Rb2SeBr4 [I4/mmm] (+2% biaxial strain in the (110) plane) was studied in DFT (PBEsol), where its strain energy equals 1.628 meV per atom and its half-trace of the in-plane stress tensor (compression negative) equals 0.343 GPa. MnVCo6Si4 [C2/m] (on the lattice of MnVCo6Ga4) was studied in DFT (PBEsol), where its lowest ω_opt(Γ) (< 0 if imaginary) equals 111.5 1/cm.